{"compound": "fcc cesium", "method": "r2SCAN meta-GGA", "calculated band gap [eV]": 0.00, "lab value": "Cs (phase not stated): band gap 0 eV (metallic, no gap)"}